DFT results

cubic perovskite CaVO$_{3}$ (on the lattice of SrVO3) was studied in SCAN, where its electronic DOS in a window of about ±0.2 eV centered on the Fermi energy equals 0.293 states/eV per atom and its spin polarization P close to the Fermi level equals 90.95 %.